Calculated properties

Within r²SCAN+rVV10, NaScTe<sub>2</sub> (P-3m1) is found to have a total magnetic moment per atom of 0.00 μB per atom.

Within r²SCAN+rVV10, Cs<sub>3</sub>Cd<sub>2</sub>VS<sub>6</sub> (C2/c) is found to have a bulk modulus B of 17 GPa.

Within r²SCAN+rVV10, Bi<sub>2</sub>IrSe<sub>5</sub> (C2/m) is found to have a formation energy of -0.35 eV per atom.

Au5Ge3F (P4/nmm) was studied in r2SCAN, where its total magnetic moment per atom equals 0.00 μB per atom.

Sr2TiReO6 (Fm-3m, no. 225) was studied in r²SCAN+U, where its formation energy equals -2.94 eV per atom.

GeTaN<sub>3</sub> (P2<sub>1</sub>/m) was studied in r2SCAN, where its calculated energy band gap equals 1.82 eV.

AlC (R-3m) was studied in r²SCAN+rVV10, where its volume equals 11.5 Å^3/atom.

Sn<sub>2</sub>Ge (Pnma) was studied in r2SCAN, where its volume equals 30.9 Å^3/atom.

Within r2SCAN, Li<sub>3</sub>Sc<sub>4</sub>Cu<sub>4</sub>BeGa<sub>3</sub> (R3m) is found to have a bulk modulus B of 86 GPa.

Within r2SCAN, Mg<sub>2</sub>O (P-3m1) is found to have a volume of 13.4 Å^3/atom.

BaCu<sub>3</sub>Ga<sub>5</sub> (P2<sub>1</sub>/c) was studied in r2SCAN, where its formation energy equals -0.29 eV per atom.

Nb<sub>8</sub>Fe<sub>7</sub>IrSb<sub>8</sub> (Imm2) was studied in r2SCAN (remark: the magnetic order is undecided), where its total magnetic moment per atom equals 0.04 μB per atom.

Mg<sub>5</sub>Cu<sub>2</sub>As<sub>4</sub> (P-4m2) was studied in r2SCAN, where its formation energy equals -0.53 eV per atom.

Within r²SCAN+U, BeMnO2 (I-42d) is found to have an elastic shear modulus of 71 GPa and a Young modulus of 187 GPa.

RaMnFe4O8 (P31c) was studied in r²SCAN+U, where its calculated direct band gap equals 2.06 eV.

V<sub>2</sub>O<sub>5</sub> (P2<sub>1</sub>/m) was studied in r²SCAN+rVV10, where its calculated energy band gap equals 2.07 eV. Experiment gives V2O5 (orthorhombic, Pmmn) an optical gap of 2.2 eV (single crystal, optical absorption edge).